Calculated properties

| formula | system | functional | remark | Bader charge of the Al atom [e] | total Bader charge of the ligands [e] | outward displacement of the Al atom [Å] | length of the Al atom's shortest bond to the surface [Å] | number of the Al atom's remaining bonds to the surface |
|---|---|---|---|---|---|---|---|---|
| bare amorphous Al2O3 | top Al atom (originally bonded to 3 O) carrying 3 CF3COO (the surface has 3 H on its O atoms), 1.11 nm² cell | r²SCAN+rVV10 | crowded by its periodic images; one patch of a glass that a learned potential made | 2.61 | -2.69 | 0.86 | 1.86 | 3 |